Calculated properties

An O atom (bonded to 2 In and 1 Zn at 1.92 to 2.12 Å) in a-In–Ga–Zn–O with cation ratio In:Ga:Zn = 4:2:3 (defect-free, quenched sample 6) was studied in LAK on r2SCAN geometries (remark: such values missed their lab check; a learned potential made the glass), where its C_Q(¹⁷O) equals 5.08 MHz.
Within r2SCAN meta-GGA, an O atom (bonded to 1 In, 1 Ga and 1 Zn at 1.81 to 2.07 Å) in a-In–Ga–Zn–O with cation ratio In:Ga:Zn = 2:2:1 (defect-free, quenched sample 4) (remark: such values missed their lab check; a learned potential made the glass) is found to have a C_Q(¹⁷O) of -4.94 MHz and an electric-field-gradient (EFG) asymmetry η of 0.69.
An O atom (bonded to 1 In and 2 Ga at 1.81 to 2.16 Å) in a-In–Ga–Zn–O with cation ratio In:Ga:Zn = 2:1:1 (defect-free, quenched sample 2) was studied in r2SCAN with semicore states (remark: such values missed their lab check; a learned potential made the glass), where its C_Q(¹⁷O) equals -4.94 MHz.
An O atom (bonded to 2 In, 1 Ga and 1 Zn; 2.58 Å from the defect) at an O vacancy (charge +2; the missing O was bonded to 1 In, 2 Ga and 1 Zn; nearest metals Ga at 2.3 Å, In at 2.4 Å, Ga at 2.5 Å, Ga at 2.8 Å and Zn at 2.9 Å) in amorphous InGaZnO4 was studied in LAK on r2SCAN geometries (remark: such values missed their lab check; a learned potential made the glass), where its C_Q(¹⁷O) equals 4.95 MHz.